yttrium at the coincidence-lattice interface between the (110) face of Mo and the (001) face of TiN, one solute atom per 0.84 nm², matched at 12:10 surface cells, rotated by 26.2°, TiN strained by -1.9% and -4.1%
functional: PBEsol
remark: the same calculation in r2SCAN missed its lab check; an idealized interface, with no sites tried inside the TiN; the fracture surfaces are metastable
change in ideal work of separation per segregant atom, Rice-Wang thermodynamic model, segregant on the Mo fracture surface (negative if embrittling): -1.65 eV

otherwise H-passivated (111) surface of Si, band of the Si-Si stretch of SiH3 bonded to Si (mixed with the motion of the slab's own bonds; 2 modes per cell) at the reacting site after the step Si2H6(g) → SiH3* + SiH3* (at two neighbouring top atoms (bare Si and bare Si)), 1.2 nm² cell
functional: PBEsol
remark: not checked against measurements; the product may have lower forms
surface-normal component of the infrared intensity per cell: 0.2 km/mol

layered hexagonal phase of AlN containing calcium at 16.7% and titanium at 16.7% of the cation sites, constrained to stay flat, clamped to the wurtzite phase's (0001) plane at +2% biaxial strain, one quasi-random Al32Ca8Ti8N48 cell
functional: HSE06 on r²SCAN+rVV10 geometries
remark: not checked against measurements
valence-band edge referenced to that of the wurtzite film, with anion-site alignment: 0.47 eV
energy of the lowest unoccupied state measured from the wurtzite film's, with the anions as the common reference: -0.55 eV

β-Si3N4(0001) with 6.0 NH2 and 6.0 NH per nm², reaction Ta-N-H* + AlMe3 → Ta-N-AlMe2* + CH4 (next cycle's ligand exchange; following N-H* + TaCl5 → N-TaCl4* + HCl and then N-TaCl4* + NH3 → N-TaCl3(NH2)* + HCl and then N-TaCl3(NH2)* + NH3 → N-TaCl2(NH2)2* + HCl and then N-TaCl2(NH2)2* + NH3 → N-TaCl(NH2)3* + HCl and then N-TaCl(NH2)3* + NH3 → N-Ta(NH2)4* + HCl; the grafted Ta is bonded to one NH of the surface), 1.50 nm² cell
functional: r²SCAN+rVV10
zero-point correction to the activation barrier (from an intermediate): -0.15 eV
zero-point energy of the transition state relative to that of the isolated reactants: 0.01 eV
zero-point energy correction to the adsorption energy before reaction: 0.11 eV
zero-point energy correction to the reaction energy (separated reactants to separated products): 0.04 eV

amorphous In-Ga-Zn oxide (In:Ga:Zn = 2:1:3), In atom (bonded to 5 O; 3.04 Å from the defect) at an O vacancy (charge +2; the missing O was bonded to 2 In and 1 Zn; nearest metals Zn at 2.4 Å, Zn at 2.6 Å, In at 2.7 Å, In at 3.0 Å and In at 3.1 Å)
functional: r2SCAN
remark: such values missed their lab check, which had only other elements; a learned potential made the glass
¹¹⁵In nuclear quadrupole coupling constant (C_Q): -182 MHz
asymmetry parameter η of the electric field gradient tensor: 0.62

amorphous Al$_2$O$_3$ layer between (110)-oriented molybdenum electrodes with an additional 6.2 oxygen atoms per square nanometre, Mo atom (bonded to 1 O at 2.10 Å, 1 C at 2.28 Å and 8 Mo at 2.61 to 3.26 Å; bonded to the added C; in the electrode's outer plane) at C on O's site (0.9 Å outside the electrode's outer plane) in a stack
functional: r²SCAN ΔSCF
remark: atoms' shifts narrowly missed their lab check; one small model of the interface; the stack has a lower, rebuilt form; includes a wider rearrangement of the stack; atoms move off their sites
Mo 3d5/2 core-electron binding energy (CEBE) from the Fermi level, with one-line calibration to experiment: 228.10 eV
Mo 3d CLS vs. the average BE in the defect-free electrode interior: 0.04 eV

polar orthorhombic (Pca21) ZrO2 with La on 6.25% of the cation sites and Nb on 6.25% of the cation sites, (001) film at -2% biaxial strain, one quasi-random Zr28La2Nb2O64 cell, uniform polarization reversal through the tetragonal structure
functional: HSE06 on r²SCAN+rVV10 geometries
calculated band gap (at the transition state): 4.80 eV

Ta$_2$C (No. 164), vacancy-mediated migration of Hf, on Ta's site, paired with a vacancy of Ta, rich limits set by the pure elements or spontaneous vacancies, ignoring other compounds
functional: optB86b-vdW on r²SCAN geometries
remark: the same calculation in r2SCAN missed its lab check; diffusion in real samples may be far faster
diffusion activation energy at the equilibrium vacancy concentration under Ta-rich conditions: 8.58 eV
diffusion activation energy at the equilibrium vacancy concentration under C-rich conditions: 7.58 eV

8-formula-unit SrZrO$_3$ perovskite supercell with 1 La substituted for Sr and 1 N for O, lowest arrangement found, stress-free, space group Pm, pseudocubic axes a ≤ b ≤ c, single domain at 0 K and fixed strain
functional: LDA
remark: the same calculation in r2SCAN+rVV10 missed its lab check; the cell is polar, so this may be a frozen ferroelectric's response
smallest eigenvalue of the static dielectric tensor: 32.9
median eigenvalue of the static permittivity tensor ε$_s$: 34.9
largest principal static dielectric constant: 37.8

adsorbate-free Al (111) facet, N atom (in NH2; bonded to 2 H, and to 2 Al of the surface) of the adsorbed product of the step NH3 → NH2* + H* (NH3 dissociates at a bond to H), coverage 0.91 per nm²
functional: RPBE ΔSCF on r²SCAN+rVV10 geometries
remark: its lab check passed, but had no case like this; the product may have lower forms
E$_B$(N 1s) (E$_F$ = 0, calibrated to one experimental line): 398.53 eV

Rh(acac)3 adsorbate on the (211) face of Rh bearing an adlayer of 4.5 silicon atoms per square nanometer, 1.78 nm² cell, acac: acetylacetonate
functional: rev-vdW-DF2
remark: this method missed its lab check on clean surfaces
E$_{ads}$ (negative if bound): -2.83 eV
adsorption energy difference from the bare surface (positive if weaker): -0.01 eV

amorphous In-Zn oxide (In:Zn = 2:1), O atom (bonded to 4 In; to 3 In and 1 Zn without the defect; 2.11 Å from the defect) at an O vacancy holding one H (charge -1; as H on metal; the missing O was bonded to 2 In and 2 Zn; nearest metals Zn at 2.1 Å, Zn at 2.2 Å, In at 2.5 Å, In at 2.5 Å and In at 3.2 Å)
functional: r2SCAN
remark: not checked against measurements; a learned potential made the glass; the structure isn't a minimum in HSE06; it may ionize in a larger cell; metals trap two of the electrons, and in HSE06 such forms are almost never as stable as charge +1; includes a lasting rearrangement of the glass; without the cell's charged background, about 0.2 eV higher per unit of positive charge; with the core hole its sign may differ
initial-state contribution to the O 1s binding energy shift from the average over O atoms in the defect-free film: 0.17 eV
initial-state O 1s core-level shift (CLS) from the same atom's binding energy in the pristine structure: 0.56 eV